According to rVV10, orthorhombic B3GaN2P2 (No. 25) has an enthalpy of formation of -0.09 eV atom⁻¹.
At the SevenNet-0 (machine-learned potential) level, Y2O3 (R-3c) shows an enthalpy of formation of -3.54 eV atom⁻¹. Experiment gives Y2O3 (C) a formation enthalpy of -1905.3 kJ/mol (298 K).